DFT results

Stillinger-Weber (force field) predicts that Zn3Se2Te in I-4m2 (remark: without LO-TO splitting) has a maximum zone-center phonon frequency (no LO-TO splitting) of 324 1/cm.
r²SCAN predicts that a S<sub>Te</sub> center in rock-salt SnTe in Fm-3m, #225 (1 in 16) (remark: doubtful: the cells may differ in a second way, such as a distortion that only some of them made, so their differences needn't come from the stated change) has a lattice parameter along the a axis of 6.387 angstrom, an average bond length at the dopant site (6 nearest neighbors) of 3.130 angstrom and a volume change per atom of 0.703 %.
GAM predicts that a V<sub>Au</sub><sup>0</sup> center (next to 6 Au and 8 Rb) in Au<sub>3</sub>FrRb<sub>2</sub> in P4/mmm, #123 (24-atom cell, from the pure elements) has an E<sub>f</sub> of 0.6 eV.
HSE gives the CuInY (10-10) surface in P-62m, #189 (6.4 Å film) an electron work function of 3.2 eV.
r2SCAN+SOC gives the AgSeY<sub>2</sub> (110) surface in Cmcm, #63 (7.8 Å film) a calculated E<sub>gap</sub> of 0.0 eV.
r²SCAN gives Cr<sub>2</sub>Fe<sub>6</sub>V in Immm, #71 (remark: doubtful) a magnetic moment per atom of 1.0 μB per atom.
HSE gives CaIn<sub>2</sub>O<sub>6</sub>Sn in R3, #146 a calculated largest eigenvalue gap in the neighborhood of the Fermi level of 3.321 eV and a calculated energy of the lowest unoccupied state relative to the highest occupied state of 3.321 eV.
PET-OMAD-S (machine-learned potential) gives a Se<sub>S</sub> center (site 3 of 6) in S<sub>3</sub>Sn<sub>2</sub>Te in P3m1, #156 (1 in 18) (remark: doubtful: it includes the strain energy of another functional's geometry) a substitutional energy of 0.1 eV.
r²SCAN gives the CdCrIO<sub>6</sub> (11-20) surface in P312, #149 (10.2 Å film) (remark: not the ground state) an ionization potential (IP) of 6.2 eV.
r2SCAN+SOC predicts that a V<sub>Sn</sub><sup>0</sup> center in RuSn<sub>4</sub>Zn in I4/mcm, #140 (24-atom cell, from the pure elements) (remark: doubtful: it includes the strain energy of another functional's geometry) has an E<sub>f</sub> of 0.8 eV.
PET-OMAD-S (machine-learned potential) predicts that NbAu8 in I4/mmm has a bulk modulus B of 166 GPa.
HSEsol gives A15 AuV<sub>3</sub> a density of states within about 0.4 eV of the Fermi energy of 0.846 states/eV per atom.